DFT results

With HISS + transition-state theory with a kT/h prefactor, we obtain for a Ge dangling bond backed by two O and one Ge near the GeO2/Ge(001) interface (model 2) (1.1 Å into the amorphous GeO2 from interface 1, total charge 0, reaction: Ge-H + H′2 → Ge-H′ + HH′) (remark: one path at one site in one model; not checked against measurements) an order of magnitude, log10(k/s⁻¹), of the forward rate with zero-point vibrational energy correction at 125 °C of -24.3, an order of magnitude, log10(k/s⁻¹), of the forward rate with zero-point vibrational energy correction at 400 °C of -8.9, a log10 of the ZPE-corrected reverse rate constant in s⁻¹ at 125 °C of -18.2 and a log10 of the ZPE-corrected reverse rate constant in s⁻¹ at 400 °C of -5.2. Calculations on an O vacancy near the interface of a SiO2 layer on the polar faces of GaN (1.1 Å into the amorphous SiO2 from interface 2, the N face, (000-1), of GaN against SiO2, total charge +1, reaction: Si-H-Si → Si-Si + H on a nearby anion) with HSE06 + transition-state theory with a kT/h prefactor (remark: one path at one site in one model; not checked against measurements) yield an order of magnitude, log10(k/s⁻¹), of the forward rate with zero-point vibrational energy correction at 125 °C of -10.2, an order of magnitude, log10(k/s⁻¹), of the forward rate with zero-point vibrational energy correction at 400 °C of -0.5, a log10 of the ZPE-corrected reverse rate constant in s⁻¹ at 125 °C of -13.2 and a log10 of the ZPE-corrected reverse rate constant in s⁻¹ at 400 °C of -2.3.